Simulation summary

Compound, Theory, Remark, "dTS(Mo-C), breaking bond [Å]", "ν_imag of the transition state (magnitude, slab frozen) [cm⁻¹]", net adsorbate charge at the transition state from Bader analysis [e], Zero-point energy correction to the forward activation energy [eV]
dissociation step *Mo(C6H6)(CO)3 → *Mo(C6H6)(CO)2 + *CO on the (110) facet of Mo, rev-vdW-DF2, it probably has a faster way to split, 2.65, 53, -2.89, -0.05